Simulation summary

Task: estimate the r2SCAN result for a (010) slab of Sc3Co2Si4 (C2/m) (5.8 Å thick).
Answer: mean nearest-neighbour distance 2.399 angstrom, height difference between the highest and lowest nuclei in the film 4.126 angstrom and smallest interatomic separation 2.140 angstrom

Q: What does OFR2 give for the La_Ca^0 defect (site 1 of 2) in Ca3LaSn12 (P4/mmm) (supercell of 32 atoms)?
A: The near-Fermi-level density of states (DOS, window half-width ≈ 0.4 eV) is 0.472 states/eV per atom.